We ran r²SCAN on an O atom (bonded to 5 Zn at 2.00 to 2.31 Å) in amorphous InGaZnO₄ with a low mass density of 5.53 g cm⁻³ (melt-quench model no. 4, without defects) (remark: such values missed their lab check; a learned potential made the glass) and found that its oxygen-17 quadrupolar coupling C_Q is 2.78 MHz and its EFG asymmetry parameter η is 0.50.